* Si(OEt)4 adsorbed on hydroxylated β-Ga2O3(010), with 5.8 terminal OH and 5.8 bridging OH per nm², 0.73 intact molecules per nm²: r2SCAN+rVV10 surface deformation energy 0.23 eV, molecular deformation energy on adsorption 0.37 eV, interaction term of the adsorption energy, with adsorbate and surface in their deformed geometries -1.78 eV, nonlocal dispersion component of E$_{ads}$ -0.77 eV
* alpha-Al$_{2}$O$_{3}$ (R$\bar{3}$c), Ga-Cl pair (Ga$_{Al}$–Cl$_{O}$), charge 0, spin 1/2, about C1 symmetry, nucleus: Ga with 3 O at 1.90 to 2.03 Å and 1 Cl at 2.43 Å, part of the defect and with the most spin: r2SCAN on HSE06 geometries (remark: this charge is never the stable one; the isotropic part lacks core polarization; in a test radical the isotropic part was over 25% off the all-electron value) A$_{iso}$(⁶⁹Ga) 8671 MHz, axial hyperfine coupling constant b of ⁶⁹Ga (with A∥ = a + 2b) 6.39 MHz
* one carbon atom introduced into the amorphous W$_{36}$Si$_{14}$N$_{50}$ structure, in one cell, at the most stable site, with nearby atoms Si 1.82, W 2.19, W 2.20, W 2.31, W 2.45, W 2.71 Å away, without zero-point energy: PBEsol on rescaled r2SCAN geometries (remark: not checked against measurements; the glass itself settled at a site, which makes this unsure; a cell of the glass isn't fully settled; a learned potential made the glass) dissolution energy at the most stable site, per atom, with diamond as reference 0.32 eV
* Si(100)-(2×1), with one Cl on each dimer atom, one impact of a neutral 5 eV Cl atom, incident along the normal, on a line that passes 1.91 Å from Si 1.2 Å below the top and 0.14 Å from Si 2.5 Å below the top, slab at 0 K, at the moment of the greatest force on the projectile: RPBE on r2SCAN geometries (remark: not checked against measurements; one trajectory, not a mean) relative potential energy (reference: substrate at rest, projectile far from the surface) 2.92 eV
* ordered GeSe$_{0.25}$S$_{0.75}$ (P$\bar{1}$), substitutional B impurity at the Ge site (B$_{Ge}$), ordered-alloy host, defect on the 2i Wyckoff position with 2 S and 1 Se neighbours (mean distance 2.47 Å), growth extreme that favours the defect, μ_B − μ_B(elemental) = -0.38 eV, μ_Ge − μ_Ge(elemental) = 0 eV: r2SCAN+rVV10 with HSE06 band edges (remark: not checked against measurements) charge-state 0 formation energy (E$_{F}$ at the VB maximum) 1.80 eV
* wurtzite AlN, vacancy-Ca pair (V$_{Al}$–Ca$_{Al}$), net spin moment: 2 μB for charge +2, 1 μB for charge +1: DD-r2SCAN (remark: the same atoms are lower as another defect; such barriers missed their lab check, and real ones can be far lower) classical hole trapping barrier from configuration-coordinate potential energy curves, defect charge +1 before capture 0.05 eV, Marcus barrier for valence-band hole capture by the +1 charge state 0.06 eV
* amorphous Ga-Zn oxide (Ga:Zn = 1:5), Zn atom (with a share of the trapped electrons; neighbours O at 2.05, 2.06 and 2.14 Å; nearest metal Zn at 2.42 Å; 3.67 Å from the defect) at interstitial H (charge -1; as a hydroxyl; nearest metals Zn at 2.3 Å, Zn at 2.3 Å, Zn at 2.4 Å, Zn at 2.6 Å and Zn at 2.9 Å): LAK ΔSCF on r2SCAN geometries (remark: not checked against measurements; a learned potential made the glass; it may ionize in a larger cell; metals trap two of the electrons, and in HSE06 such forms are almost never as stable as charge +1; includes a lasting rearrangement of the glass; without the cell's charged background, about 0.2 eV higher per unit of positive charge) Zn 2p BE shift vs. mean Zn BE of the defect-free film -0.41 eV
* amorphous InGaZnO4 (cooled at 3 K/ps), hydroxyl's H at interstitial H (charge -1; with two electrons trapped on metals): LAK on r2SCAN geometries (remark: such values missed their lab check, which had only other elements; a learned potential made the glass; some sites may ionize in a larger cell; some sites aren't minima in HSE06; most sites include a lasting rearrangement of the glass; most sites are probably less stable than at charge +1) unsigned quadrupolar coupling C_Q of the ²H nucleus, average of 33 sites 0.234 MHz, ²H nuclear quadrupole coupling constant C_Q (absolute value, minimum over 33 sites) 0.130 MHz, ²H C_Q magnitude (max. of 33 sites) 0.312 MHz, standard deviation (1σ) of the magnitude of the ²H quadrupolar coupling constant C_Q over 33 sites 0.051 MHz, ²H quadrupole coupling e²qQ/h (C_Q), average magnitude over the 4 sites with the H-bearing O bonded to 1 Ga and 1 Zn 0.215 MHz, ²H quadrupole coupling e²qQ/h (C_Q), average magnitude over the 4 sites with the H-bearing O bonded to 2 In and 1 Zn 0.239 MHz
* Ga-Zn-O in the amorphous phase (Ga:Zn at. ratio 1:1), Ga atom (bonded to 4 O at 1.84 to 1.86 Å), quenched sample no. 6, free of defects: HSE06 on r2SCAN geometries (remark: such values missed their lab check; a learned potential made the glass) C_Q (e²qQ/h) of ⁷¹Ga 13.6 MHz
* Te-doped AlSb (F-43m, 2.7×10²⁰ cm⁻³, 1.56% of Sb sites substituted), regular array of uncharged dopant atoms, r2SCAN+rVV10-optimized cell of the undoped host, spin-orbit effects omitted: LAK on r2SCAN geometries (remark: the same calculation in HSE06 missed its lab check) rigid-band conductivity effective mass of the pure host at the same free-electron density 0.380 mₑ, bare plasma energy for the same number of electrons in the rigid bands of the undoped host 0.986 eV
* gas-phase conversion of Ta(CH$_{3}$)$_{3}$(NH$_{2}$)Cl to Ta(CH$_{3}$)$_{3}$(NH$_{2}$)$_{2}$ via protonolysis by NH$_{3}$ with release of HCl: PW6B95-D3(BJ)//ωB97X-D3(BJ) (remark: the same calculation in ωB97M-V missed its lab check on transition metals' reaction enthalpies) ΔH$_{rxn}$ at 298 K 90.9 kJ/mol
* reaction Al(N(CH3)2)3* → Al(N(CH3)2)2* + N(CH3)2* on Al/Ni-terminated NiAl(110) precovered with 4.3 N(CH3)2 per nm², simulation cell of 1.64 nm² in the surface plane: rev-vdW-DF2 (remark: this method missed its lab check on clean surfaces' barriers; the barrier may be far too high, as the path may not begin at the reactant's lowest pose; the saddle has no imaginary mode on a rigid slab; the layer rearranges into a higher form than its reference, and a lower one may exist; the search may have missed a lower arrangement of the layer) forward activation barrier from the adsorbed reactant 2.39 eV, transition-state energy relative to the gas-phase reactant 1.75 eV
* a single Co adatom on two layers of pseudomorphic Ru on Cu(111): DFT (PBEsol) (remark: the adatom is partly embedded, or the surface buckles under it; probably depends on the cell's size; the added element's arrangement is assumed) minimum adatom–Ru distance in the ground-state adsorption geometry 2.41 Å, vertical adatom height in the most favourable adsorption site, referenced to the clean surface's outermost atom 1.80 Å, Bader charge in the most favourable adsorption site 0.18 e, abs(m$_{s}$) of the adatom from Hirshfeld partitioning, lowest-energy adsorption site 1.79 μB
* Zn-doped InSb (F-43m, 2.3×10²⁰ cm⁻³, 1.56% of In sites substituted), regular array of uncharged dopant atoms, r2SCAN+rVV10-optimized cell of the undoped host, spin-orbit effects omitted: DFT (r2SCAN) (remark: not checked against measurements) calculated host bandgap before doping 0.112 eV
* InSb-I, Er on In's site: DD-RSH-CAM (remark: this method missed its lab check) sole stable charge state 0.00 e
* a free-standing (111) film of 6 cation layers cut from polar orthorhombic (Pca21) HfO2, polar axis c, with 1 × (OH⁻ added on the positive face and H⁺ added on the negative face), doped with 2 Y for Hf and 1 O vacancy per 45 Å² cell, dopants in the middle layers: one-shot HSE06 on r2SCAN+rVV10 orbitals and geometries (remark: not checked against measurements; sensitive to the arrangement of H; the k-mesh can miss a band edge) ionization potential E$_{vac}$ − E$_{VBM}$ at the positively polarized surface 7.29 eV, ionisation potential at the negatively polarised face 6.72 eV, χ (P⁺ surface) 1.66 eV, electron affinity of the negative polar surface 1.09 eV, calculated band gap E$_{g}$ (counting any surface states) 5.6 eV
* β-Si$_{3}$N$_{4}$(0001) (6.0 OH/nm², 6.0 NH/nm²) after uptake of 4.0 HCl/nm², lateral cell area of 1.50 nm²: HSE06//r2SCAN+rVV10 (remark: a rebuilt layer, which a real surface needn't reach; the starting surface has a lower form) vacuum potential energy step change from the unmodified surface, relative to the deep-slab potential 0.19 eV
* pristine (111) facet of Ag, ordered monolayer of the sulfonic acid C8H18O3S (R-SO3H → RSO3* + ½ H2, R = octyl), surface density 3.97 molecules per nm², 2 in each cell: rev-vdW-DF2 count of tail torsion angles in the gauche state 0 per cell, mean molecule–substrate bond count 3 per molecule, average adsorbate–substrate bond length d(O–Ag) 2.33 Å
* CuAl2 (I4/mcm), free-standing 1.12 nm thick (101) film, 18 atomic layers, both faces Al-terminated and cut 0.34 Å above the next Cu layer, with 4.3 H atoms/nm² adsorbed in an ordered layer on the top face, 300 K, current along [010]: PBEsol on rescaled r2SCAN geometries (remark: not checked against measurements) conductance per unit width in the ballistic limit 7.64 G₀/nm, area-specific ballistic conductance G$_{bal}$/A 0.526 ×10¹⁵ S/m², Sharvin conductance per unit area relative to the bulk value 0.551, σ/σ$_{bulk}$ (same constant τ) 0.321
* amorphous Ga-Zn oxide (Ga:Zn = 5:1), O atom (bonded to 3 Ga; 2.66 Å from the defect) at an O vacancy with one H 2.9 Å away (charge -1; as H on metal; the missing O was bonded to 3 Ga; the metals nearest to the vacant site are Ga at 1.6 Å, Ga at 1.6 Å, Ga at 2.1 Å, Ga at 3.4 Å and Ga at 3.4 Å): LAK on r2SCAN geometries (remark: such values missed their lab check; a learned potential made the glass; metals trap two of the electrons) ¹⁷O QCC (C_Q) 4.32 MHz
* vapor-phase conversion of SnCl$_{4}$ to Sn(CH$_{3}$C(O)O)Cl$_{3}$ by protonolysis with CH$_{3}$C(O)OH (byproduct HCl): transition-state theory with Eckart tunneling on ωB97M-V//ωB97X-D3(BJ) (remark: this method missed its lab check on rates) log10 of the high-pressure-limit rate constant (cm³ molecule⁻¹ s⁻¹) at 100 °C -20.1, log10 of the high-pressure-limit rate constant (cm³ molecule⁻¹ s⁻¹) at 200 °C -18.9, log10 of the high-pressure-limit rate constant (cm³ molecule⁻¹ s⁻¹) at 300 °C -18.1, log10 of the high-pressure-limit rate constant (cm³ molecule⁻¹ s⁻¹) at 400 °C -17.5
* β-SiC, substitutional Ag impurity at the Si site (Ag$_{Si}$), net spin moment: 2 μB for charge +1, 3 μB for charge 0: DFT (r2SCAN) (remark: such values missed their lab check) PL FWHM (0 K, electron capture, initial charge +1) 0.29 eV
* BN in the cubic F-43m structure with 6.25% of the N atoms replaced by O (5.3×10²¹ cm⁻³), neutral dopants in a periodic supercell, undoped r2SCAN lattice parameters, without SOC: LAK on r2SCAN geometries (remark: the same calculation in HSE06 missed its lab check) calculated E$_{g}$(charged) − E$_{g}$(neutral) for the undoped host with as many extra electrons in jellium -0.099 eV, optical effective mass for the same electron doping modelled by a uniform neutralising background instead of dopants 0.482 mₑ, unscreened free-carrier plasma energy of the undoped crystal with as many electrons and a uniform neutralising background 3.90 eV
* tetragonal perovskite PbTiO$_{3}$, substitutional Pd impurity at the Ti site (Pd$_{Ti}$): hybrid DFT (HSE06) nearest-neighbour Pd–O distance, charge state -3 2.02 Å, Pd off-site displacement, q = -3 1.00 Å, nearest-neighbour Pd–O distance, charge state -4 2.00 Å, Pd off-site displacement, q = -4 1.07 Å
* vacant O site near the interface of SiO$_{2}$ on both polar faces of Al$_{0.25}$Ga$_{0.75}$N, a-SiO$_{2}$/Al$_{0.25}$Ga$_{0.75}$N(000$\bar{1}$) N-face, interface 2, 2.7 Å into the a-SiO$_{2}$, site bonded to 2 Si, E$_{F}$ = E$_{VBM}$(Al$_{0.25}$Ga$_{0.75}$N), O$_{2}$ molecule reference: hybrid DFT (HSE06) (remark: one site in one model; not checked against measurements) formation energy for a defect charge of 0 5.71 eV
* Mo1 P1 (P$\bar{6}$m2), substitutional Bi impurity at the P site (Bi$_{P}$): DFT (r2SCAN) net Bader charge of bismuth -0.08 e, Bi site moment, m(Bi) 0 μB, Ω$_{rel}$ 13.8 Å^3, shortest Bi-Mo interatomic distance 2.63 Å, shortest Bi-P interatomic distance 3.15 Å
* hydroxylated α-cristobalite SiO$_{2}$(101) (single silanols, 4.9 OH/nm²), Al atom (in a molecule with no bond to the surface; bonded to 3 H and N) of intact adsorbed AlH3(NMe3), surface coverage 0.61 nm⁻²: HSE06 ΔSCF on r2SCAN+rVV10 geometries (remark: its lab check passed, but had no case like this; its calibration, in a metal, may not carry over) Al 2p3/2 BE (vs. E$_{vac}$ of the adsorbate-free surface, one-point calibration to experiment) 79.26 eV
* amorphous In-Ga-Zn oxide (In:Ga:Zn = 5:1:3), O atom (bonded to 2 In and 2 Zn; 3.45 Å from the defect) at an O vacancy with one H 3.8 Å away (charge -1; as H on metal; the missing O was bonded to 1 Ga and 2 Zn; the metals nearest to the vacant site are In at 1.6 Å, In at 1.8 Å, Zn at 1.9 Å, Zn at 3.5 Å and In at 3.6 Å): LAK on r2SCAN geometries (remark: such values missed their lab check; a learned potential made the glass; it may ionize in a larger cell; metals trap two of the electrons, and in HSE06 such forms are almost never as stable as charge +1) ¹⁷O QCC (C_Q) -2.42 MHz
* pristine (101) face of TiO$_{2}$ in the anatase structure, ordered monolayer of the carboxylic acid C12H24O3 (R-COOH → RCOO* + H*, R = 11-hydroxyundecyl, H* on a surface anion), surface density 2.58 molecules per nm², 1 in each cell: BEEF-vdW on rev-vdW-DF2 geometries (remark: this kind of calculation missed its lab check; such changes were mostly too negative) work function shift relative to the uncoated surface, from the vacuum potential step in the absence of band bending -1.19 eV
* the gas-phase dissociative electron attachment e⁻ + TePhCl → TeCl + Ph⁻: B2GP-PLYP-D3(BJ)//ωB97X-D3(BJ) (remark: not checked against measurements) thermodynamic energy threshold E$_{thr}$ at 0 K 1.72 eV
* Ga-Zn-O in the amorphous phase (Ga:Zn at. ratio 2:1), O atom (neighbours Ga at 1.83 Å (which has 4 O), Zn at 1.86 Å (4 O), Zn at 1.95 Å (4 O)), undefected host, quenched structure no. 6, broadening width 1 eV, energies corrected to reproduce the experimental peak in ZnO: r2SCAN with a full core hole (remark: such values missed their lab check; a learned potential made the glass) oxygen K-edge photoabsorption onset (defined by σ reaching 0.25 Mb) 532.20 eV, center of mass of the O K-edge XAS spectrum between 528 and 548 eV 538.84 eV, O K-edge XAS peak position (1st of 3 peaks) 533.7 eV, O K-edge absorption peak energy (2nd of 3 peaks) 536.0 eV, O K-edge absorption peak energy (3rd of 3 peaks) 538.4 eV
* monoclinic P21/c Hf$_{0.5}$Zr$_{0.5}$O$_{2}$ with 3.12% cation-site Ba doping and 1.56% of O sites vacant for charge compensation, epitaxial constraint: polar phase (111), biaxial strain +1%, orientation of lowest energy for this phase, 1 SQS, Zr$_{16}$Hf$_{15}$BaO$_{63}$: r2SCAN+rVV10 (remark: not checked against measurements) energy referenced to the polar Pca21 film 26.0 meV per formula unit